r2SCAN ΔSCF on r2SCAN+rVV10 geometries gives an N atom (in C12H29N3Ta; bonded to 2 C and Ta, and to Hf of the surface) of the adsorbed product of the step O-H* + Ta(NtBu)(NEt2)3 → O-Ta(NtBu)(NEt2)2* + HNEt2 on hydroxylated (001) surface of monoclinic HfO2 with 7.6 bridging OH groups per nm² (areal coverage of 0.95 per square nanometer) (remark: its lab check passed, but had no case like this; the product may have lower forms) a N 1s core-level binding energy (CLBE, from the surface's pre-adsorption vacuum level, aligned to one measured peak) of 402.74 eV.

PBEsol ΔSCF on r2SCAN+rVV10 geometries gives an N atom (in C12H33HfN4; bonded to 2 C and Hf; one of 3 alike) of reacted Hf(NEtMe)4 (turned into C12H33HfN4 (with H from the slab, on O)) on β-Si3N4(0001) termination carrying 6.0 OH + 6.0 NH per nm² (areal coverage of 0.67 per square nanometer) (remark: its lab check passed, but had no case like this; the surface is metastable, as it has a lower form; other products may be lower) a N 1s core-level binding energy (CLBE, from the surface's pre-adsorption vacuum level, aligned to one measured peak) of 403.29 eV and a N 1s binding energy shift relative to the substrate peak of 0.38 eV.

r2SCAN ΔSCF on r2SCAN+rVV10 geometries predicts that an N atom (in F4H3N2W; bonded to 2 H, N and W) of the adsorbed product of the step O-WF5* + N2H4 → O-WF4(NHNH2)* + HF (earlier: WF6 binds at O-H and loses F as HF) on hydroxylated α-cristobalite SiO2(101) (single silanols, 4.9 OH/nm²) (areal coverage of 0.61 per square nanometer) (remark: its lab check passed, but had no case like this; the product may have lower forms) has a N 1s core-level binding energy (CLBE, from the surface's pre-adsorption vacuum level, aligned to one measured peak) of 407.69 eV.

HSE06 ΔSCF on r2SCAN+rVV10 geometries gives an N atom (in C4H12NSi; bonded to 2 C and Si) of the adsorbed product of the step SiH2(NEt2)2 → SiH2(NEt2)* + NEt2* on bare Ge(100), with buckled dimers (p(2×2)) (coverage 0.78 per nm²) (remark: its lab check passed, but had no case like this; the product may have lower forms) a N 1s core-level binding energy (CLBE, from the surface's pre-adsorption vacuum level, aligned to one measured peak) of 402.76 eV.

RPBE ΔSCF on r2SCAN+rVV10 geometries gives a surface N atom (bonded to 5 Ti, and to C of the adsorbate; 0.3 Å below the adsorbate-free surface's top heavy atom) beside reacted CF (split into C (on N and Ti) and F (on Ti)) on bare TiN(100) surface (areal coverage of 0.86 per square nanometer) (remark: its lab check passed, but had no case like this; other products may be lower) a N 1s BE (vs. EF, one-point calibration to experiment) of 398.50 eV and a N 1s binding energy shift relative to the substrate peak of 1.28 eV.

PBEsol ΔSCF on r2SCAN+rVV10 geometries predicts that an N atom (in C6H17HfN2O; bonded to 2 C and Hf; one of 2 alike) of the adsorbed product of the step O-Hf(NEtMe)3* + H2O → O-Hf(NEtMe)2(OH)* + HNEtMe (earlier: Hf(NEtMe)4 binds at O-H and loses NEtMe as HNEtMe) on hydroxylated monoclinic ZrO2(001), with 7.5 bridging OH per nm² (coverage 0.93 per nm²) (remark: its lab check passed, but had no case like this; the product may have lower forms) has a N 1s core-level binding energy (CLBE, from the surface's pre-adsorption vacuum level, aligned to one measured peak) of 402.30 eV.

r2SCAN ΔSCF on r2SCAN+rVV10 geometries predicts that a surface N atom (bonded to H and 3 Al; level with the adsorbate-free surface's top heavy atom) beside reacted AsH3 (split into AsH2 (on Al) and H (on N)) on bare AlN(10-10) (coverage 1.08 per nm²) (remark: its lab check passed, but had no case like this; other products may be lower) has a N 1s core-level binding energy (CLBE, from the surface's pre-adsorption vacuum level, aligned to one measured peak) of 402.81 eV, a N 1s binding energy shift relative to the substrate peak of 1.70 eV, a N 1s BE shift from the substrate line (initial-state part only) of 1.12 eV and a N 1s final-state shift vs. the substrate line of 0.58 eV.